DFT results

When orthorhombic Ag4Si2TeSSe4 (Pmc21) (2 + 2 superlattice) is calculated with r2SCAN, the optical transition energy (median) is 4.642 eV.
We ran PBEsol on alpha-PbO2-type stannic oxide (Pbcn) and found that its optical transition energy (median) is 8.173 eV.
When orthorhombic LaAgO3 (Ama2) is calculated with r2SCAN, the optical transition energy (median) is 3.982 eV.
We ran r2SCAN on tetragonal Zn2Cd2S2SeTe (P-4) (2 + 2 superlattice) and found that its optical transition energy (median) is 5.616 eV.
When trigonal LiScS2 (P3m1) is calculated with HSE06+BSE, the optical transition energy (median) is 5.404 eV.
We ran r²SCAN+rVV10 on wurtzite-derived Mg2PN3 and found that its optical transition energy (median) is 9.893 eV.
When orthorhombic Al2SbAs (Cmmm) (3 + 3 superlattice) is calculated with r²SCAN+D4, the optical transition energy (median) is 4.316 eV.
We ran TASK on ZrCuSiAs-type LaZnAsO and found that its optical transition energy (median) is 5.206 eV.